DFT results

When a neutral Li interstitial defect (Li(i)) in Rb2RhF6 (space group P-3m1, #164) (27-site supercell) is calculated with r²SCAN0, the computed largest energy gap near the Fermi level is 2.123 eV, the computed E_LUMO − E_HOMO is 0.727 eV, the net spin magnetisation per cell is 2 μB and the highest spin moment of any atom is 0.724 μB. When WO3 (space group Pbcn, #60) is calculated with hybrid DFT (HSE06), the computed largest energy gap near the Fermi level is 2.876 eV and the computed E_LUMO − E_HOMO is 2.876 eV. Experimentally, WO3 (phase not stated) has a band gap of 2.6 eV (direct).